First-principles data

compound  symmetry  functional  remark  bulk modulus B [GPa]
MnIr7 intermetallic  No. 225  GGA-PBEsol  not the ground state  345
copper silicide Cu4Si  No. 87  DFT-LDA  -  190
cotunnite-type PbBr2  -  r²SCAN  -  20
OsSb4  C2221  PET-OMat-S (machine-learned potential)  -  84
Ca3NF3  No. 221  GGA-PBEsol  -  81
Ta3W2Nb  P4/mmm  PET-OMat-S (machine-learned potential)  -  211
InBiCl6  P312  PET-MAD-S 1.6+D3(BJ) (machine-learned potential)  -  12
calcium zinc silicide CaZnSi  No. 109  SevenNet-l3i5 (machine-learned potential)  -  60
ordered ZnSe0.4S0.4Te0.2  No. 44  GGA-PBEsol  -  66
magnesium scandium iridium germanide MgScIrGe  No. 216  GGA-PBEsol  -  135
calcium scandium selenide CaScSe2  No. 123  DFT-LDA  -  75
Ti4V2C3  P31m  SevenNet-l3i5 (machine-learned potential)  doubtful: the cell is unstable against strain in DFT  174
Al4In3P6As  No. 160  PET-OMat-S (machine-learned potential)  -  69
potassium thallium fluoride K4TlF5  No. 79  PET-MAD-S 1.6 (machine-learned potential)  -  34
lithium gold telluride LiAuTe  No. 216  DFT-LDA  -  68